First-principles data

Pd substituting for Cu in amorphous Cu50Ta50, mean over sites
functional: PBEsol on r2SCAN geometries
remark: not checked against measurements; a learned potential made the glass; only 2 sites gave a value; sites were chosen for an easy hop of the host's atom
attractive interaction energy with a neighbouring Cu vacancy (negative if repulsive): 0.02 eV
energy barrier for hopping into an adjacent Cu vacancy: 0.65 eV